Simulation summary

Within r2SCAN+rVV10, tetragonal MgTaNb2 (P4/nmm, No. 129) is found to have an incompressibility of 106 GPa.

Within r2SCAN+U+rVV10, orthorhombic SrCaCuO2I2 (Cmcm, No. 63) is found to have a net magnetic moment μ of 0.0 Bohr magnetons per atom.